Computed values

With r²SCAN on HSE06 geometries, we obtain for a calcium–chlorine defect pair (Ca_Zr–Cl_O) in monoclinic ZrO₂ (charge 0, spin 1/2, on the O site with 3 Zr at a mean 2.09 Å, about C1 symmetry, nucleus: Zr with 7 O at 2.07 to 2.29 Å and 1 Cl at 2.87 Å, 2.13 Å from the atom with the most spin) (remark: this charge is never the stable one) a quadrupole coupling eQVzz/h of ⁹¹Zr of -24.9 MHz and a net spin on the atom (in its Voronoi cell) of -0.011 electrons.

With HSE06, we obtain for Mg on Hf's site next to N on O's site in HfZrO4 (Pc) (polar orthorhombic phase, Hf and Zr in alternate (001) planes, charge +2, spin 1/2, on the O site with 2 Hf and 1 Zr at a mean 2.11 Å, about C1 symmetry, nucleus: Zr with 7 O at 2.09 to 2.29 Å, 3.02 Å from the atom with the most spin) a quadrupole coupling eQVzz/h of ⁹¹Zr of -32.5 MHz, a field-gradient asymmetry η of 0.73, a net spin on the atom (in its Voronoi cell) of 0.011 electrons, a net s spin on the atom (in its PAW sphere) of 0.004 electrons, a net p spin on the atom (in its PAW sphere) of 0.002 electrons and a net d spin on the atom (in its PAW sphere) of 0.006 electrons.